Computed values

Compound & Symmetry & System & Theory & Step relaxation energy per period (unrelaxed minus relaxed) [meV] & Additional missing neighbours per period along the step compared with the terraces (within 2.53 Å) & Repeat distance along the step [angstrom] & Height difference between adjacent terraces [angstrom] \\
\hline
TiN & Fm$\bar{3}$m, No. 225 & densely packed B-step with triangular microfacets on the Ti termination of the (111) surface, unreconstructed, one layer high, from the vicinal (221) surface with terraces 8.6 Å wide, lowest-energy edge termination in PBEsol at midway chemical potentials, whose least coordinated atom is Ti with 3 neighbours, with 0.67 more N atoms per period than the crystal and its terraces would have & DFT-PBEsol & 375 & 0.00 & 2.98 & 2.43 \\